First-principles data

Task: estimate the DFT (r2SCAN) result for La4NiRh3 in Pmm2.
Answer: shear modulus 19 GPa and Young's modulus 51 GPa

Q: What does hybrid DFT (HSE06) give for Mg2Al2Te2S3 in P-3m1?
A: The calculated least direct gap is 3.65 eV and the calculated band gap with spin-orbit coupling is 2.69 eV.

Q: What does AFQMC on cohesion (with the RPA's size correction) give for ilmenite-type lithium metaarsenate?
A: The cohesive energy by AFQMC is 4.372 eV per atom and the share of the cohesive energy that comes from correlation is 50 %.

Q: What does DFT (r2SCAN) give for the (221) facet of Ag3Au5 in Cmmm?
A: The surface energy is 0.91 J/m2.

Q: What does hybrid DFT (HSE06) give for LiPtH3 in Pm-3m?
A: The calculated band gap is 0.00 eV.

Q: What does DFT (r2SCAN) give for the (021) surface of Au2ZrAl in Pmmn?
A: The work function is 4.10 eV.

Task: estimate the the relaxation of a second structure type (r2SCAN) result for NaInS2 in R-3m.
Answer: calculated change of the functional's gap to the chalcopyrite form 0.21 eV and change of volume to the chalcopyrite form 26.2 %

Q: What does DFT (r2SCAN) give for Sr6BiAl(BO3)6 in R-3?
A: The volume is 12.3 Å³/atom.

Q: What does DFT (PBEsol) give for the (110) surface of MgCoGa in Imma?
A: The work function is 4.00 eV.

Task: estimate the derived from diffusion Monte Carlo on cohesion (with LDA's fixed nodes) and from the RPA on formation and cohesion (on r2SCAN's orbitals) result for BaCa2P2 in P-3m1.
Answer: shortfall of the RPA's cohesive energy 0.19 eV per atom

In experiments on Cr (Pm-3n), the density is 7.152 g/cm³ (Cr3Si type). In experiments on Cr (Im-3m), the cohesive energy is 4.1 eV per atom (sublimation energy).
Task: estimate the DFT (r2SCAN) result for A15 chromium metal.
Answer: density 7.54 g/cm³, energy above competing phases 355 meV/atom, cohesive energy 3.13 eV/atom and states at Fermi level 0.46 per eV per atom

Q: What does the RPA on formation and cohesion (on r2SCAN's orbitals) give for BaSF in Cmce?
A: The formation energy by the RPA is -2.91 eV per atom and the cohesive energy by the RPA is 4.66 eV per atom.

Q: What does LAK give for BaBe2P2 in I4/mmm?
A: The volume is 18.4 Å³/atom.

Task: estimate the DFT (r2SCAN) result for Li2NbO3 in Immm.
Answer: formation energy -2.54 eV/atom

Q: What does r2SCANh give for CsLiCd3S4 in Cm (no spin)?
A: The calculated least direct gap is 2.76 eV and the density is 4.35 g/cm³.

Q: What does hybrid DFT (HSE06) give for LaCd3(CN2)2F5 in Cm?
A: The volume is 13.3 Å³/atom.